First-principles data

Formula, Space group, System, Functional, Remark, Result
Co substituting for Al at the coincidence interface of Al-terminated θ-CuAl2(001) with Ti(0001), -, "substituting for Al 1.1 Å from the interface plane, one solute atom per 1.08 nm², matched at 3:15 surface cells, rotated by 15°, Ti strained by 0.1% and -3.6%", r2SCAN, "not checked against measurements; an idealized interface, with no sites tried inside the Ti; the partner has distorted; may depend strongly on the coverage; the host has moments that may be an artifact; the interface was relaxed in a higher electronic state", "solute segregation energy, referenced to a substitutional site in bulk CuAl₂ (negative values favour segregation) -1.02 eV"
wurtzite AlN, -, "nearest-neighbor Ge(Al)–Hf(Al) pair, charge +1, spin 1/2, about C1 symmetry, nucleus: Al with 4 N at 1.88 to 1.89 Å, 3.16 Å from the atom with the most spin", DD-PBE0 on HSE06 geometries, this charge is never the stable one, quadrupole coupling constant CQ(²⁷Al) 2.02 MHz; ∫(ρ↑ − ρ↓) dV over the atom's Voronoi cell 0.012 electrons
"amorphous mixed oxide of indium, gallium and zinc in the atomic proportions 1:1:4", -, "O atom (bonded to 3 In and 1 Ga; to 2 In and 1 Ga without the defect; 2.43 Å from the defect) at an O vacancy (charge +2; the missing O was bonded to 1 Ga and 3 Zn; nearest metals Ga at 1.8 Å, Zn at 2.0 Å, Zn at 2.3 Å, Zn at 2.5 Å and Ga at 2.9 Å)", r2SCAN, "not checked against measurements; a learned potential made the glass; without the cell's charged background, about 0.2 eV higher per unit of positive charge; with the core hole its sign may differ", "O 1s XPS binding energy shift (initial-state approximation) referenced to the mean of all O sites in the defect-free film 0.22 eV; O 1s BE shift (initial state only, same atom, defective minus pristine) 0.63 eV"
zincblende CdTe, -, "F(Te) center, lowest-energy configuration for each charge state", HSE06, not checked against measurements, "Ω_rel for q = +1 with EF at the valence-band maximum 6.6 Å³; Ω_rel for q = +1 with EF at the conduction-band minimum 20.4 Å³; biaxial strain coefficient of the defect formation energy ((001) plane, tensile positive), lowest value over all orientations, charge state +1, Fermi energy at the valence-band edge -24 meV/%; largest (most positive) strain derivative of the formation energy among defect orientations, (001) biaxial tension, charge state +1, Fermi level at the valence band maximum 14 meV/%; strain sensitivity of the defect formation energy under [110] uniaxial tensile stress, signed minimum over orientations (q = +1, Fermi level at VBM) -19 meV/%; max ∂E_form/∂ε for [110] uniaxial stress, tension positive, maximum taken over orientations, charge state q = +1, εF = VBM 33 meV/%"
a single Al adatom at an A step (with a square microfacet) of Pd(111), -, -, PBEsol, "the adatom is metastable, as it's lower once it enters or rearranges the surface", first-neighbor distance to Pd at the foot of the step 2.40 angstrom; Bader atomic charge at the step foot 1.56 e; absolute value of the Hirshfeld magnetic moment at the step's foot 0.00 Bohr magnetons
AlP, #216, "cadmium on the aluminum sublattice at the Al-core 30° Shockley partial dislocation, Burgers vector 1/6⟨112⟩, line along ⟨110⟩, glide plane (111), core structure: glide set, with its core atoms paired along the line, one defect per 15.5 Å of line", HSE06 on r2SCAN geometries, not checked against measurements, "thermodynamically stable defect charge state at the core, EF at 55% of the band gap above the VBM 1 e; equilibrium charge state q in the bulk for EF = E_VBM + 55% of Eg -1 e; bulk defect level (0/-1) above Ev 0.32 eV"
amorphous In-Ga-Zn oxide (In:Ga:Zn = 2:1:3), -, "defect-free, quenched sample 4", LAK ΔSCF on r2SCAN geometries, such values missed their lab check; a learned potential made the glass, change in the site-averaged binding-energy spacing ΔEB(O 1s − In 3d) on going from crystalline In₂O₃ to the sample -0.08 eV; Δ(ΔBE) vs. crystalline β-Ga₂O₃ (mean O 1s BE minus mean Ga 2p BE) -0.55 eV; change in the site-averaged binding-energy spacing ΔEB(O 1s − Zn 2p) on going from crystalline ZnO to the sample -0.51 eV
amorphous HfO2 on amorphous SiO2, -, "interstitial H (charge +1; 1.3 Å into the amorphous HfO2 from the interface; nearest its centre are H at 0.0 Å, O at 1.0 Å and O at 2.4 Å) in a stack", PBEsol on HSE06 geometries, atoms' shifts narrowly missed their lab check; one small model of the interface; includes a wider rearrangement of the stack, "mean initial-state O 1s core-electron binding energy shift (ΔCEBE) induced by the defect on 2 atoms lying 3.1 Å from its centre, the higher in value of 2 classes at that radius 0.31 eV; initial-state Si 2p binding energy shift due to the defect, for a single atom 3.1 Å from the defect centre 0.34 eV; initial-state O 1s binding energy shift due to the defect, for a single atom 3.2 Å from the defect centre 0.30 eV; initial-state Si 2p binding energy shift due to the defect, for a single atom 3.3 Å from the defect centre 0.32 eV; initial-state Hf 4f binding energy shift due to the defect, for a single atom 3.3 Å from the defect centre 0.08 eV; defect-induced initial-state O 1s binding-energy shift averaged over 2 atoms 3.3 Å from the defect center 0.21 eV"
"NH₂/H-terminated Si(100)-(2×1) (one of each per dimer, all NH₂ on the same side of the dimer row)", -, "band of the Si-N stretch of NH2 bonded to Si (2 modes per cell) at the reacting site before the step N-H* + Hf(NEtMe)4 → N-Hf(NEtMe)3* + HNEtMe, in-plane cell area of 1.2 nm²", r2SCAN+rVV10, not checked against measurements, surface-normal component of the infrared intensity per cell 22 km/mol
Nb, #229, "Ir diffusion by exchange with a vacancy, on the Nb sublattice, in a pair with one Nb vacancy", r2SCAN, -, QTAIM charge of Ir in the ground-state configuration -2.04 e; magnetic moment of Ir in the lowest-energy state 0 Bohr magnetons; defect relaxation volume in the ground state -13.3 Å³; nearest iridium-niobium separation in the lowest-energy state 2.79 angstrom
Pca2_1 HfO₂ (100) slab in vacuum (6 cation layers), -, "1×2 surface cell, polar axis c, bare, 1 Mg on the Hf sublattice and 1 O vacancy per 51 Å² cell, defects in the middle layers", one-shot HSE06 on r2SCAN+rVV10 orbitals and geometries, not checked against measurements; the doped film is only metastable; the k-mesh can miss a band edge, E_vac − E_VBM at the surface with the higher E_vac 8.45 eV; ionization potential (IP) at the face with the lower vacuum level 8.22 eV; depth of the conduction band minimum below the higher of the two surface vacuum levels 3.17 eV; electron affinity relative to the lower of the film's two vacuum levels 2.94 eV; calculated band-gap energy (counting any surface states) 5.27 eV
"RuF₅* on Al-precovered Ru(0001), 13.8 Al nm⁻²", -, in-plane cell area 1.02 nm², rev-vdW-DF2, this method missed its lab check on clean surfaces; an adsorbed state may be short-lived; it may split as it lands, ΔE_ads (negative for stable adsorption) -6.79 eV; change in adsorption energy relative to the clean surface (positive = weaker binding) -2.36 eV